| crystal | symmetry | experimental value | functional | remark | result |
|---|---|---|---|---|---|
| cubic Y$_{3}$InAs$_{4}$ | No. 221 | - | DFT-r2SCAN | - | ⟨γ⟩_Wulff 0.62 J/m^2; percentage of total facet area from the dominant form in the equilibrium morphology 100 %; flatness of the Wulff polyhedron 1; Wulff shape elongation 1; energy of formation of a 5 nm nanocrystal -1.192 eV per atom |
| tetragonal Rb$_{2}$PuO$_{4}$ | No. 139 | - | DFT-r2SCAN | - | ⟨γ⟩_Wulff 0.27 J/m^2; percentage of total facet area from the dominant form in the equilibrium morphology 61 %; flatness of the Wulff polyhedron 3.02; Wulff shape elongation 1; sphericity of the Wulff shape 0.72; energy of formation of a 5 nm nanocrystal -2.408 eV per atom |
| trigonal GdScTeO$_{6}$ | No. 150 | - | DFT-r2SCAN | - | ⟨γ⟩_Wulff 1.29 J/m^2; percentage of total facet area from the dominant form in the equilibrium morphology 59 %; flatness of the Wulff polyhedron 1.06; Wulff shape elongation 1; sphericity of the Wulff shape 0.95; energy of formation of a 5 nm nanocrystal -2.588 eV per atom |
| titanium dioxide(B) | No. 12 | TiO2 (rutile, P42/mnm): mean surface energy = 2.2 J/m² (surface enthalpy) | DFT-r2SCAN | - | ⟨γ⟩_Wulff 0.78 J/m^2; percentage of total facet area from the dominant form in the equilibrium morphology 36 %; flatness of the Wulff polyhedron 1.12; Wulff shape elongation 1.38; sphericity of the Wulff shape 0.86; energy of formation of a 5 nm nanocrystal -3.243 eV per atom |
| orthorhombic Mn$_{2}$SiB$_{2}$ | No. 65 | - | DFT-r2SCAN | - | ⟨γ⟩_Wulff 1.53 J/m^2; percentage of total facet area from the dominant form in the equilibrium morphology 56 %; flatness of the Wulff polyhedron 1.1; Wulff shape elongation 1.11; energy of formation of a 5 nm nanocrystal -0.180 eV per atom |
| tetragonal GeMoO$_{5}$ | No. 85 | - | DFT-r2SCAN | - | ⟨γ⟩_Wulff 0.43 J/m^2; percentage of total facet area from the dominant form in the equilibrium morphology 53 %; flatness of the Wulff polyhedron 4.19; Wulff shape elongation 1; sphericity of the Wulff shape 0.68; energy of formation of a 5 nm nanocrystal -1.847 eV per atom |
| TaSiAs | P4/nmm | - | DFT-r2SCAN | - | ⟨γ⟩_Wulff 1.44 J/m^2; percentage of total facet area from the dominant form in the equilibrium morphology 38 %; flatness of the Wulff polyhedron 1.77; Wulff shape elongation 1; sphericity of the Wulff shape 0.88; energy of formation of a 5 nm nanocrystal -0.349 eV per atom |
| Ca5Mo2Re6O32 | P-1 | - | DFT-r2SCAN | - | ⟨γ⟩_Wulff 0.32 J/m^2; percentage of total facet area from the dominant form in the equilibrium morphology 34 %; flatness of the Wulff polyhedron 1.42; Wulff shape elongation 1.15; sphericity of the Wulff shape 0.87; energy of formation of a 5 nm nanocrystal -2.235 eV per atom |
| tetragonal NaCu$_{9}$ | No. 129 | - | r2SCAN+rVV10 | - | ⟨γ⟩_Wulff 0.66 J/m^2; percentage of total facet area from the dominant form in the equilibrium morphology 70 %; flatness of the Wulff polyhedron 4.56; Wulff shape elongation 1; sphericity of the Wulff shape 0.64; energy of formation of a 5 nm nanocrystal 0.182 eV per atom |
| triclinic Cs$_{3}$SeS$_{4}$ | No. 2 | - | r2SCAN+rVV10 | - | ⟨γ⟩_Wulff 0.19 J/m^2; percentage of total facet area from the dominant form in the equilibrium morphology 30 %; flatness of the Wulff polyhedron 1.14; Wulff shape elongation 1.15; sphericity of the Wulff shape 0.87; energy of formation of a 5 nm nanocrystal -0.868 eV per atom |
| CaGe3 | R-3m | - | r2SCAN+rVV10 | - | ⟨γ⟩_Wulff 0.88 J/m^2; percentage of total facet area from the dominant form in the equilibrium morphology 32 %; flatness of the Wulff polyhedron 1.05; Wulff shape elongation 1; sphericity of the Wulff shape 0.94; energy of formation of a 5 nm nanocrystal -0.229 eV per atom |
| Sc3In2N2 | R-3m | - | DFT-r2SCAN | - | ⟨γ⟩_Wulff 0.80 J/m^2; flatness of the Wulff polyhedron 1.67; Wulff shape elongation 1; energy of formation of a 5 nm nanocrystal -1.243 eV per atom |
| cubic Cu$_{4}$TiTe$_{4}$ | No. 215 | - | r2SCAN+rVV10 | with most of the surface rearranged | ⟨γ⟩_Wulff 0.50 J/m^2; percentage of total facet area from the dominant form in the equilibrium morphology 57 %; flatness of the Wulff polyhedron 1; Wulff shape elongation 1; sphericity of the Wulff shape 0.92; energy of formation of a 5 nm nanocrystal -0.219 eV per atom |
| Ba3Ge5Si | P31m | - | r2SCAN+rVV10 | - | ⟨γ⟩_Wulff 0.66 J/m^2; percentage of total facet area from the dominant form in the equilibrium morphology 32 %; flatness of the Wulff polyhedron 1; Wulff shape elongation 1.4; sphericity of the Wulff shape 0.94; energy of formation of a 5 nm nanocrystal -0.452 eV per atom |
| CsHf8Sb4Te8 | P-6m2 | - | r2SCAN+rVV10 | - | ⟨γ⟩_Wulff 0.30 J/m^2; percentage of total facet area from the dominant form in the equilibrium morphology 65 %; flatness of the Wulff polyhedron 3.83; Wulff shape elongation 1; sphericity of the Wulff shape 0.68; energy of formation of a 5 nm nanocrystal -0.735 eV per atom |
| monoclinic nickel titanate (NiTiO$_{3}$) | No. 12 | - | DFT-r2SCAN | with most of the surface rearranged | ⟨γ⟩_Wulff 0.58 J/m^2; percentage of total facet area from the dominant form in the equilibrium morphology 52 %; flatness of the Wulff polyhedron 1.43; Wulff shape elongation 1.09; sphericity of the Wulff shape 0.80; energy of formation of a 5 nm nanocrystal -2.325 eV per atom |
| orthorhombic Cs$_{3}$VTe$_{4}$ | No. 62 | - | DFT-PBEsol | - | ⟨γ⟩_Wulff 0.15 J/m^2; percentage of total facet area from the dominant form in the equilibrium morphology 34 %; flatness of the Wulff polyhedron 1.07; Wulff shape elongation 1.08; sphericity of the Wulff shape 0.94; energy of formation of a 5 nm nanocrystal -0.721 eV per atom |
| tetragonal SrSc$_{4}$Ru$_{3}$Sb | No. 129 | - | DFT-r2SCAN | - | ⟨γ⟩_Wulff 0.77 J/m^2; percentage of total facet area from the dominant form in the equilibrium morphology 65 %; flatness of the Wulff polyhedron 3.73; Wulff shape elongation 1; sphericity of the Wulff shape 0.70; energy of formation of a 5 nm nanocrystal -0.601 eV per atom |
| monoclinic Li$_{3}$Zn$_{4}$GaAl$_{2}$Si$_{10}$S$_{10}$ | No. 12 | - | r2SCAN+rVV10 | - | ⟨γ⟩_Wulff 0.61 J/m^2; percentage of total facet area from the dominant form in the equilibrium morphology 60 %; flatness of the Wulff polyhedron 2.77; energy of formation of a 5 nm nanocrystal -0.642 eV per atom |
| tetragonal HfZrSe | No. 129 | - | DFT-r2SCAN | - | ⟨γ⟩_Wulff 0.56 J/m^2; percentage of total facet area from the dominant form in the equilibrium morphology 71 %; flatness of the Wulff polyhedron 4.76; Wulff shape elongation 1; sphericity of the Wulff shape 0.62; energy of formation of a 5 nm nanocrystal -0.820 eV per atom |
| TaNb | Cmmm | - | DFT-r2SCAN | - | ⟨γ⟩_Wulff 2.60 J/m^2; percentage of total facet area from the dominant form in the equilibrium morphology 23 %; flatness of the Wulff polyhedron 1.01; Wulff shape elongation 1.03; sphericity of the Wulff shape 0.97; energy of formation of a 5 nm nanocrystal 0.395 eV per atom |
| CaGd4Bi4O13 | C2/m | - | DFT-r2SCAN | - | ⟨γ⟩_Wulff 0.47 J/m^2; percentage of total facet area from the dominant form in the equilibrium morphology 39 %; flatness of the Wulff polyhedron 1.57; Wulff shape elongation 1.32; sphericity of the Wulff shape 0.84; energy of formation of a 5 nm nanocrystal -2.464 eV per atom |
| tetragonal Ba$_{3}$GeO$_{5}$ | No. 123 | - | DFT-r2SCAN | with most of the surface rearranged | ⟨γ⟩_Wulff 0.54 J/m^2; percentage of total facet area from the dominant form in the equilibrium morphology 51 %; flatness of the Wulff polyhedron 1.23; Wulff shape elongation 1; sphericity of the Wulff shape 0.85; energy of formation of a 5 nm nanocrystal -2.523 eV per atom |
| cubic RuTeSe | No. 198 | - | r2SCAN+rVV10 | - | ⟨γ⟩_Wulff 1.32 J/m^2; flatness of the Wulff polyhedron 1; Wulff shape elongation 1; sphericity of the Wulff shape 0.92; energy of formation of a 5 nm nanocrystal -0.257 eV per atom |